Calculated properties

MnSeO₄ (Cmcm), -1.5% equibiaxial strain in (001) by PBEsol (remark: doubtful: the gap is so narrow that the bands may be crossed or inverted) => calculated band gap 0.06 eV
Cd₂Zn₈Se₃STe₆ (Pm) by r2SCAN => cell volume per atom 27.0 Å3/atom